At the r2SCAN+rVV10 level, C₁₀H₈N₂O₄ [C2/c, no. 15] shows an effective electron mass at 17° to the ab-plane normal of 8.9 m_e, an electron mass parallel to the b-axis of 20 m_e and a me* at 17° from a of 30 m_e.
According to r2SCAN, Ba₂RhPdIn₆ [Immm, no. 71] has an interband ε2 at 0.5 eV of 28, an interband ε2 at 0.75 eV of 32, an interband ε2 at 1 eV of 35, an interband ε2 at 1.25 eV of 38, an interband ε2 at 1.5 eV of 34 and an interband ε2 at 2 eV of 25.